Calculated properties

Compound & Space group & System & Theory & Remark & Result \\
\hline
InGa$_5$SbAs$_5$ & #156 & -1% equibiaxial strain in (0001) & PET-MAD-S 1.6+D3(BJ) (machine-learned potential) & - & total energy per atom referenced to zero strain 2.077 meV/atom; mean in-plane stress σ$_∥$ (positive = tensile) -1.391 GPa \\
Mg$_4$CdCoO$_6$ & #164 & - & PET-OMat-S (machine-learned potential) & - & lowest optical phonon frequency at Γ (imaginary shown as negative) 75.71 cm⁻¹ \\
CoAg & #65 & lattice fixed to that of CoCu & GGA-PBEsol & - & electronic DOS in a window of about ±0.2 eV centered on the Fermi energy 0.892 states/eV per atom; spin polarization near E$_F$ -71.31 %; highest spin magnetic moment among all atomic sites 1.471 Bohr magnetons \\
SnO & - & freestanding sheet, uniaxial strain of +1.5% in the sheet plane, transverse to the shortest primitive vector & GGA-PBE & - & nearest-neighbor distance averaged over all atoms 2.249 Å; thickness between the outermost atoms 2.359 Å; minimum distance from O to its nearest neighbors 2.249 Å; largest O–ligand distance in the first coordination shell 2.266 Å; in-plane transverse strain -1.554 % \\
NbPtSe$_2$Te$_2$ & #10 & - & r2SCAN+rVV10 & - & electronic DOS in a window of about ±0.2 eV centered on the Fermi energy 0.657 states/eV per atom \\
YAl$_3$O$_6$ & #148 & - & GGA-PBEsol & without LO-TO splitting & highest Γ-point phonon frequency 690 cm⁻¹ \\
TiReS$_2$Te$_2$ & #187 & lattice fixed to that of TaReS$_2$Te$_2$ & GGA-PBE & - & electronic DOS in a window of about ±0.2 eV centered on the Fermi energy 0.943 states/eV per atom \\
ZrCr2N3 & Immm & - & SevenNet-l3i5 (machine-learned potential) & - & lowest optical phonon frequency at Γ (imaginary shown as negative) -48.54 cm⁻¹ \\